Pt5Ga3 (Cmmm) (r2SCAN structure, axes c < a < b) was studied in PBEsol + Boltzmann transport with a constant mean free path (remark: the same calculation in r2SCAN missed its lab check; the lattice has imaginary phonons at 295 K in one or more functionals; so anisotropic that a polycrystal's value can lie far from the mean), where its ordinary weak-field Hall coefficient at 295 K (negative if electron-like) (field along a) equals -3.65 ×10⁻¹⁰ m³/C, its ordinary weak-field Hall coefficient at 295 K (negative if electron-like) (field along b) equals -2.94 ×10⁻¹⁰ m³/C, its ordinary weak-field Hall coefficient at 295 K (negative if electron-like) (field along c) equals -2.12 ×10⁻¹⁰ m³/C and its ordinary weak-field Hall coefficient at 295 K (negative if electron-like) (averaged over directions) equals -2.90 ×10⁻¹⁰ m³/C.

Gd on Mo's site in 2H-MoS2 (P63/mmc) (in the growth that favours it most, with chemical potentials relative to the elements of -6.14 eV for Gd and -2.97 eV for Mo) was studied in r2SCAN+rVV10 with HSE06 band edges (remark: the guest's 4f shell is frozen; not checked against measurements), where its formation energy with Fermi level at valence band top (charge 0) equals 4.28 eV, its formation energy with Fermi level at valence band top (charge -2) equals 5.35 eV and its formation energy with Fermi level at valence band top (charge -3) equals 6.76 eV.

Within HSE, O vacancy close to the GaN(0001)/Al<sub>2</sub>O<sub>3</sub> interface (3.6 Å into amorphous Al<sub>2</sub>O<sub>3</sub> from interface 1 (Ga face, (0001), of GaN), site bonded to 3 Al, E<sub>F</sub> at the GaN VBM, relative to O<sub>2</sub> molecules) (remark: one site in one model; not checked against measurements) is found to have a formation energy (charge +1) of 3.62 eV and a formation energy (charge 0) of 6.21 eV.

the aqueous cleavage of the Si-O bond of SiF3-OAs(OH)2 (a cluster model of arsenic-doped oxide) by OH⁻ (3 further explicit waters, etchant at 1 mol/L, associative path) was studied in LC-ωPBE-D3(BJ)/SMD//B3LYP-D4 (remark: this method missed its lab check), where its Gibbs energy of the reactant complex relative to the separated reactants (25 °C) equals -11.3 kJ/mol, its Gibbs energy of the first transition state relative to the separated reactants (Si-O forms and H transfer, 25 °C) equals 7.0 kJ/mol, its Gibbs energy of the first intermediate relative to the separated reactants (adduct, 25 °C) equals -73.6 kJ/mol, its Gibbs energy of the second transition state relative to the separated reactants (Si-O forms, 25 °C) equals -35.2 kJ/mol, its Gibbs energy of the second intermediate relative to the separated reactants (adduct, 25 °C) equals -43.6 kJ/mol and its Gibbs energy of the third transition state relative to the separated reactants (3 H transfers, 25 °C) equals -16.2 kJ/mol.

The C<sub>Al</sub> defect in 2H-AlN (charge +1, C3v symmetry, local vibrational mode: the only one, mostly of atoms other than the defect's C, in a phonon gap) was studied in r²SCAN, where its share of the mode's kinetic energy (on an N 1.57 Å from the defect's C) equals 0.20, its share of the mode's kinetic energy (on the defect's C) equals 0.09, its share of the mode's kinetic energy (on an N 1.58 Å from the defect's C, the highest in share of 3 such) equals 0.07, its share of the mode's kinetic energy (on an N 1.58 Å from the defect's C, the 2nd highest in share of 3 such) equals 0.07 and its share of the mode's kinetic energy (on an N 1.58 Å from the defect's C, the 3rd highest in share of 3 such) equals 0.07.

Co interstitial in a-Al<sub>2</sub>O<sub>3</sub> (total charge +1, E<sub>F</sub> halfway between the band edges, sample mean over cells with the metal at each cell's lowest-energy site) was studied in r²SCAN (remark: not checked against measurements; a learned potential made the glass), where its solution energy (against bulk Co) equals 1.55 eV and its solution energy (against a free Co atom) equals -3.08 eV.

Within B2GP-PLYP-D3(BJ)//ωB97X-D3(BJ), Cl⁻ production by DEA to gas-phase IrO<sub>2</sub>Cl with IrO<sub>2</sub> as the neutral fragment (remark: not checked against measurements) is found to have a thermochemical threshold energy at 0 K of 0.03 eV.

Within LAK on r2SCAN geometries, a Ga atom (bonded to 4 O; 3.10 Å from the defect) at an O vacancy (charge +2; the missing O was bonded to 1 Ga and 3 Zn; nearest metals Zn at 2.1 Å, Zn at 2.1 Å, Ga at 2.1 Å, Zn at 2.3 Å and Ga at 3.1 Å) in non-crystalline InGaZnO<sub>4</sub> (remark: such values missed their lab check; a learned potential made the glass) is found to have a quadrupole coupling C_Q of ⁷¹Ga of 13.8 MHz.

Within LC-ωPBE-D3(BJ)/SMD//B3LYP-D4, Si-H bond oxidation by H<sub>2</sub>SO<sub>5</sub> in aqueous solution (Si cluster model SiH(SiH<sub>3</sub>)<sub>2</sub>-H) (one-step oxidation by 1 molar preassociated etchant with 3 added explicit waters) (remark: this method missed its lab check; B3LYP-D4 and ωB97M-V disagree, so the saddle may be misplaced) is found to have a Gibbs energy barrier at 25 °C (largest rise from the reactants or any minimum reached first) of 163.7 kJ/mol and a log10 of the Eyring rate per bond in s⁻¹ (25 °C, 1 mol/L of preassociated etchant) of -15.9.

the gas-phase ligand exchange Rh(acac)(cod) + Zn(C2H5)2 → Rh(C2H5)(cod) + Zn(C2H5)(acac) (acac: acetylacetonate, cod: 1,5-cyclooctadiene) was studied in ωB97X-D3(BJ), where its Rh-O distance (reacting bond in the first reactant) equals 2.05 Å, its Rh-O Mayer bond order (reacting bond in the first reactant) equals 0.70, its Hirshfeld charge on the Rh in the first reactant equals 0.34 e, its Zn-C distance (reacting bond in the second reactant) equals 1.96 Å, its Zn-C Mayer bond order (reacting bond in the second reactant) equals 0.97 and its Hirshfeld charge on the Zn in the second reactant equals 0.48 e.

Within a mean-field microkinetic model on r2SCAN+rVV10//rev-vdW-DF2 (worse than guessing on published processes), thermal ALD of MoSi2 on Si-terminated tetragonal MoSi2(112) from Mo(N(CH3)2)4, then SiH4 (doses: 10 Pa for 2 s then 100 Pa for 10 s, with 5 s purges) (remark: this model missed its lab check; growth from the precursor alone may be false; the model has no sink for the precursor's carbon, so any that stays limits growth; no sign that the precursor is stable) is found to have a highest temperature of the ALD window (scanned from 50 to 400 °C) of 200 °C.

TiO<sub>2</sub> (rutile) ((110) film at -2% biaxial strain, space group Imma, the ideal rutile cell's axes a ≤ b) was studied in DFT-LDA (remark: the same calculation in PBEsol on the r2SCAN+rVV10 structure missed its lab check), where its optical permittivity along a equals 7.20, its optical permittivity along b equals 7.20 and its optical permittivity along c equals 8.57.

Within r2SCAN with HSE06 band edges, the Na<sub>Ga</sub> defect in ordered Ga<sub>0.125</sub>Al<sub>0.875</sub>N (Cm, No. 8) (alloy with ordered site occupancies) (remark: a further charge may be stable) is found to have a highest stable charge of 0.00 e and a lowest stable charge of -2 e.

an adsorbed Si atom on Si-terminated NiSi(011) (MnP structure) (bulk-terminated, minimum-surface-energy termination) was studied in r2SCAN + transition-state theory with r2SCAN vibrations (remark: this method missed its lab check on pure metals' adatoms), where its log10 of the defect's own diffusion coefficient in cm²/s at 300 °C (along [100]) equals -8.2, its log10 of the surface mass-transport diffusivity δD in cm³/s at 100 °C (along [100], stoichiometric crystal) equals -20.6, its log10 of the surface mass-transport diffusivity δD in cm³/s at 300 °C (along [100], stoichiometric crystal) equals -16.5 and its log10 of the surface mass-transport diffusivity δD in cm³/s at 400 °C (along [100], stoichiometric crystal) equals -15.3.

The P<sub>B</sub> defect in cubic BAs (F-43m, No. 216) (+1 charge state with 1 unpaired e⁻) was studied in r2SCAN + T-matrix (remark: not checked against measurements; leaves out scattering by the defect's spin or reorientation; rough, as its electronic state depends on the k-points), where its resonant phonon-scattering frequency equals 2.5 THz.

Within r²SCAN, N migration by the vacancy mechanism in monoclinic ZrO2 (P21/c) (path: the lowest for long-range travel within one plane, on O's site, paired with a vacancy of O, charge +1) (remark: not checked against measurements) is found to have a migration barrier of 2.11 eV.

Within ωB97X-D3(BJ), gaseous Si(NC4H8)⁺ (singlet, cation of: (pyrrolidino)silicon) is found to have a Si-N distance of 1.634 Å.

A nearest-neighbor C<sub>Si</sub>–F<sub>i</sub> pair in Si-I (charge 0, spin 1/2, about Cs symmetry, nucleus: Si with 4 Si at 2.35 to 2.41 Å, 4.17 Å from the atom with the most spin, mean of 2 alike) was studied in HSE (remark: this charge is never the stable one; probably depends on the cell's size; the isotropic part lacks core polarization), where its isotropic ²⁹Si hyperfine coupling a equals -27.1 MHz and its axial ²⁹Si hyperfine coupling b (A∥ = a + 2b) equals -0.33 MHz.

The Zn<sub>i</sub> defect in β-Si<sub>3</sub>N<sub>4</sub> (P6<sub>3</sub>/m, No. 176) (q = +2, defect density 1×10²⁰ cm⁻³, RTA at 300 K, without phonon-carrier scattering) was studied in PBEsol (partly with r2SCAN force constants) + T-matrix and Boltzmann transport (remark: the same calculation in r2SCAN missed its lab check on dopants that give free carriers; the defect's scattering is probably a little low; this method makes the pure crystal's conductivity far too high; rough, as an atom is too loosely held to be harmonic), where its phonon frequency (below which 50% of the heat is carried) equals 4.7 THz and its phonon mean free path (below which 50% of the heat is carried) equals 130 nm.

Within scalar-relativistic ωB97M-V, an isolated neutral Ca–Ga atom pair (spin-polarized (unrestricted), lowest state found) (remark: unlike r2SCAN's) is found to have a net number of unpaired spins (1 Å apart) of 1 and a net number of unpaired spins (2.6 Å apart) of 1.

dissociative attachment (e + CrCl → Cr⁻ + Cl, gas phase) was studied in B2GP-PLYP-D3(BJ)//ωB97X-D3(BJ) (remark: not checked against measurements), where its thermochemical threshold energy at 0 K equals 3.37 eV.

a single F-for-O substitution in an amorphous oxide with cation composition In:Ga:Zn = 3:1:1 (Fermi level at the conduction band edge, reference states ½F<sub>2</sub> and ½O<sub>2</sub>, oxygen site with original nearest neighbors Ga (1.87 Å) and In (2.18, 2.25, 2.30 Å)) was studied in HSE06 (relaxed in HSE06) (remark: a learned potential made the glass; not checked against measurements; one site in one model), where its formation energy (charge +1) equals -0.66 eV.

Within RPBE//rev-vdW-DF2, bond scission in adsorbed C<sub>2</sub>H<sub>4</sub> to give 2 CH<sub>2</sub>* on W(110) (remark: not checked against measurements) is found to have a reaction energy (each species adsorbed separately) of -0.34 eV.

Within r2SCAN-D4//ωB97X-D3(BJ), the gas-phase dissociative electron attachment e⁻ + EtC≡CEt → CH3CH2CC + C2H5⁻ (parent molecule: 3-hexyne) (remark: not checked against measurements) is found to have a thermochemical threshold energy at 0 K of 5.45 eV.